Compound  Symmetry  System  Functional  Result
4H-SiC  No. 186  Pt_i  r²SCAN  distance from the Pt atom to its nearest neighbour, C (charge +2) 1.83 Å; distance from the Pt atom to its nearest neighbour, C (charge +1) 1.91 Å; distance from the Pt atom to its nearest neighbour, C (charge 0) 2.00 Å
C  Fd-3m  Pt on C's site  HSE  distance from the Pt atom to its nearest neighbour, C (charge -1) 1.86 Å; displacement of the Pt atom from the lattice site (charge -1) 0.00 Å; distance from the Pt atom to its nearest neighbour, C (charge -2) 1.86 Å; displacement of the Pt atom from the lattice site (charge -2) 0.12 Å